With GFN1-xTB (tight binding), we obtain for Sn2Si4CGe5 in No. 8 a wavenumber of the lowest-lying optical phonon at the Brillouin zone centre (negative if imaginary) of -36.55 1/cm.
Calculations on δ-TiN (under biaxial strain of +3% in the (110) plane) with DFT-PBEsol yield a wavenumber of the lowest-lying optical phonon at the Brillouin zone centre (negative if imaginary) of 442.4 1/cm.
With PET-OMat-S (machine-learned potential), we obtain for ZnGeSi2N4 in No. 82 a wavenumber of the lowest-lying optical phonon at the Brillouin zone centre (negative if imaginary) of 153.6 1/cm.
Calculations on LiBeP in No. 129 (under biaxial strain of +1.5% in the (001) plane) with DFT-PBE yield a wavenumber of the lowest-lying optical phonon at the Brillouin zone centre (negative if imaginary) of 187.5 1/cm, an average ε_∞ of 8.277 and a n_∞ (orientational average) of 2.877.
With DFT-PBEsol, we obtain for Bi2O2Se in I4/mmm (-3% uniaxial strain along [001]) a wavenumber of the lowest-lying optical phonon at the Brillouin zone centre (negative if imaginary) of 58.04 1/cm.
With DFT (LDA), we obtain for Li3Pt in No. 225 a wavenumber of the lowest-lying optical phonon at the Brillouin zone centre (negative if imaginary) of 223.7 1/cm.
Calculations on PdNiIn2Sn4 in P-3m1 with SevenNet-l3i5 (machine-learned potential) yield a wavenumber of the lowest-lying optical phonon at the Brillouin zone centre (negative if imaginary) of 33.52 1/cm.
With DFT (LDA), we obtain for α′-Ag3In in No. 221 a wavenumber of the lowest-lying optical phonon at the Brillouin zone centre (negative if imaginary) of 101.5 1/cm.
Calculations on a sheet of GaN with PET-OMAD-S (machine-learned potential) yield a wavenumber of the lowest-lying optical phonon at the Brillouin zone centre (negative if imaginary) of 272.4 1/cm.
With DFT-PBE, we obtain for BeAl2P2S in No. 187 a wavenumber of the lowest-lying optical phonon at the Brillouin zone centre (negative if imaginary) of -67.44 1/cm.
With DFT (LDA), we obtain for Li2PdAu in No. 225 a wavenumber of the lowest-lying optical phonon at the Brillouin zone centre (negative if imaginary) of 128.3 1/cm.
With DFT-PBEsol, we obtain for BaSrAl8 in No. 65 a wavenumber of the lowest-lying optical phonon at the Brillouin zone centre (negative if imaginary) of 52.51 1/cm.
With PET-OMat-S+D3(BJ) (machine-learned potential), we obtain for orthorhombic SiSe2 (under biaxial strain of +1.5% in the (100) plane) a wavenumber of the lowest-lying optical phonon at the Brillouin zone centre (negative if imaginary) of 35.65 1/cm.
With bond-order (force field), we obtain for Cd2SeTe in R3m (+2% biaxial strain in the (0001) plane, other dimensions held) a wavenumber of the lowest-lying optical phonon at the Brillouin zone centre (negative if imaginary) of 56.87 1/cm.
Calculations on GaAlSb2 in No. 8 with PET-MAD-S 1.6 (machine-learned potential) yield a wavenumber of the lowest-lying optical phonon at the Brillouin zone centre (negative if imaginary) of 43.40 1/cm.
Calculations on Ga3AlAs4 in No. 38 (at p = 4 GPa) with DFT-PBE yield a wavenumber of the lowest-lying optical phonon at the Brillouin zone centre (negative if imaginary) of 53.48 1/cm.